Calculations on the product complex of the gas-phase ligand exchange NbF5 + In(CH3)3 → Nb(CH3)F4 + In(CH3)2F (singlet) with ωB97X-D3(BJ) yield a In-F distance (bond that the reaction forms) of 2.19 Å and a In-F Mayer bond order (bond that the reaction forms) of 0.27. Calculations on the gas-phase ligand-exchange TS for PtF6 + In(CH3)3 → Pt(CH3)F5 + In(CH3)2F (step 2 of 2 on the triplet surface) with ωB97X-D3(BJ) yield a In-F distance (bond that the reaction forms) of 2.04 Å and a In-F Mayer bond order (bond that the reaction forms) of 0.58.